Computed values

When HgCdS2 (P-4m2) is calculated with r2SCAN+rVV10, the bulk elastic modulus is 62 GPa. When Mg<sub>2</sub>Zr<sub>3</sub>Pd<sub>3</sub> (P6<sub>3</sub>/mcm) is calculated with DFT-r2SCAN, the bulk elastic modulus is 114 GPa. When Sc<sub>2</sub>Rh<sub>3</sub>Sn<sub>2</sub> (R3m) is calculated with DFT-r2SCAN, the bulk elastic modulus is 143 GPa. When Sr<sub>5</sub>V<sub>3</sub>O<sub>12</sub>Br (P6<sub>3</sub>/m) is calculated with DFT-r2SCAN, the bulk elastic modulus is 56 GPa.